{"formula": "MoSeS", "sg": "P-6m2", "case": "+1.5% (0001) biaxial strain", "xc": "PBE+D3(BJ)", "electron effective mass [mₑ]": 0.75}
{"formula": "cubic LaAlO3", "sg": "Pm-3m", "case": "-1.5% uniaxial strain along [110]", "xc": "r²SCAN+D3(BJ)", "electron effective mass [mₑ]": 0.53}